We ran DFT-r2SCAN on the manganese carbide Mn2C (I4/mcm) (on the lattice of Mn2B) (remark: without LO-TO splitting) and found that its highest zone-center phonon frequency is 495 cm-1.

When Hf2PdSi2 (Immm) is calculated with PET-OMat-S (machine-learned potential) (remark: without LO-TO splitting), the highest zone-center phonon frequency is 436 cm-1.

We ran MACE-MPA-0 (machine-learned potential) on SiGe3O8 (P-4) (+2.4% biaxial strain in the (001) plane, other dimensions held) (remark: without LO-TO splitting) and found that its highest zone-center phonon frequency is 991 cm-1.

We ran DFT-HSE06 on Pd6CuAu2Zn3 intermetallic (Cmmm) (at 20 GPa) (remark: without LO-TO splitting) and found that its highest zone-center phonon frequency is 265 cm-1.

When the zinc cadmium aluminum bromide ZnCdAl2Br8 (P1) (on the lattice of ZnCdAl2Cl8) is calculated with SevenNet-l3i5+D3(BJ) (machine-learned potential) (remark: without LO-TO splitting), the highest zone-center phonon frequency is 436 cm-1.

We ran r2SCAN+rVV10 on HfPt2S4Se2 (P-3m1) (remark: without LO-TO splitting) and found that its highest zone-center phonon frequency is 333 cm-1.

When the lanthanum nickel oxide LaNiO2 (P4/mmm) (-3% biaxial strain in the (100) plane) is calculated with DFT-PBEsol (remark: without LO-TO splitting), the highest zone-center phonon frequency is 650 cm-1.

When FePb2 intermetallic (I4/mcm) is calculated with HISS (remark: doubtful; without LO-TO splitting), the highest zone-center phonon frequency is 153 cm-1.

When In3BP2As2 (Amm2) is calculated with DFT-HSE06 (remark: without LO-TO splitting), the highest zone-center phonon frequency is 561 cm-1.

We ran DFT-HSE06 on the sodium gallium indium chloride NaGaIn2Cl6 (R-3) (remark: without LO-TO splitting) and found that its highest zone-center phonon frequency is 291 cm-1.

When the mercury cadmium oxide HgCd3O4 (Pmmm) (+3% uniaxial strain along [010]) is calculated with DFT-r2SCAN (remark: without LO-TO splitting), the highest zone-center phonon frequency is 420 cm-1.

When BeZn4S4Se (Imm2) is calculated with PET-OMat-S (machine-learned potential) (remark: without LO-TO splitting), the highest zone-center phonon frequency is 535 cm-1.

When CuGa2AsS2 (I-4m2) (-2% uniaxial strain along [100]) is calculated with DFT-r2SCAN (remark: without LO-TO splitting), the highest zone-center phonon frequency is 355 cm-1.

When MoPt2 intermetallic (I4/mmm) is calculated with MACE-MPA-0 (machine-learned potential) (remark: without LO-TO splitting), the highest zone-center phonon frequency is 152 cm-1.

When Rh2Sn3Pb (Fmm2) (at 6 GPa) is calculated with DFT-PBEsol (remark: without LO-TO splitting), the highest zone-center phonon frequency is 245 cm-1.

We ran PET-OMat-S (machine-learned potential) on Mn3CoNi2 intermetallic (Pmmm) (remark: not the ground state; without LO-TO splitting) and found that its highest zone-center phonon frequency is 269 cm-1.